Simulation summary

[DFT-PBEsol] trigonal AsHg2K2Sb [P3m1]: volume per atom = 31.6 Å3/atom